Computed values

Q: What does HSE06 on r2SCAN geometries give for an O atom (neighbours Zn at 1.98 Å (which has 4 O), Zn at 2.02 Å (4 O), Zn at 2.02 Å (4 O), In at 2.13 Å (4 O); 4.78 Å from the defect) at an O vacancy holding one H (charge 0; as H on metal; the missing O was bonded to 1 In and 3 Zn; nearest metals Zn at 1.9 Å, Zn at 2.2 Å, Zn at 2.2 Å, In at 2.7 Å and Zn at 3.1 Å) in amorphous indium zinc oxide with an atomic In:Zn ratio of 1:5 (remark: a learned potential made the glass; it may ionize in a larger cell; this form is never the stable one in HSE06)?
A: The s-orbital spin population in the atom's PAW sphere is 0.005 electrons and the p contribution to the atom's net spin in its projector augmented-wave (PAW) sphere is 0.045 electrons.

Q: What does r2SCAN ΔSCF on r2SCAN+rVV10 geometries give for an F atom (bonded to C; F-C 1.30 Å; one of 2 alike) of intact adsorbed hexafluorobutadiene on bare β-Si3N4(0001) (coverage 0.67 per nm²) (remark: not checked against measurements; the surface is metastable, as it has a lower form; at best metastable, as a reacted form is lower)?
A: The initial-state part of the F 1s shift (relative to F bonded to C in gaseous C4F6, F-C 1.31 Å) is 1.18 eV.

Q: What does rev-vdW-DF2 give for Rh(C$_2$H$_4$)$_2$ on Al/Rh-terminated RhAl(110) with 5.9 preadsorbed AlCl per nm² (simulation cell of 1.01 nm² in the surface plane)?
A: The net adsorbate charge (Bader partitioning of the electron density) is -1.24 e, the work function shift upon adsorption is 0.06 eV and the largest harmonic frequency of the adsorbed species is 3144 cm^-1.

Task: estimate the r2SCAN+rVV10 + harmonic transition-state theory on rescaled r2SCAN geometries and vibrations result for interstitial I (I$_{i}$) diffusion in hexagonal tantalum(III) nitride [P-62m, no. 189] (parallel to [001], the direction of highest diffusivity, in 1 bar HI + 1 bar H$_2$, treated as a dilute solid solution with no compound phases, at equilibrium I replaces one N and pushes it off its site) (remark: not checked against measurements; the small cell strains the interstitial, raising its energy; the small cell strains the saddle, raising its energy; one saddle of the network is mostly a move of host atoms, with an assumed prefactor; a lower path may have been missed).
Answer: log₁₀[Φ/(atoms m⁻¹ s⁻¹)] at 100 °C -209.6, log₁₀[Φ/(atoms m⁻¹ s⁻¹)] at 400 °C -109.0 and log₁₀[Φ/(atoms m⁻¹ s⁻¹)] at 800 °C -62.2